First-principles data

orthorhombic AgInSe2(010) surface (8.5 Å thin film) was studied in HSEsol, where its computed minimum direct energy gap equals 1.873 eV. Experiment gives bulk AgInSe2 (chalcopyrite, I-42d) a band gap of 1.24 eV. Tl5InS4 (space group C2/m) was studied in DFT (LDA), where its computed minimum direct energy gap equals 1.038 eV. The (001) surface of Ca3VN3 (space group Cmcm) (12.5 Å film) was studied in hybrid DFT (HSE06), where its computed minimum direct energy gap equals 1.021 eV. Within TASK, CsAcSSe(11-20) surface (space group R3m) (8.9 Å thin film) (remark: doubtful) is found to have a computed minimum direct energy gap of 4.055 eV.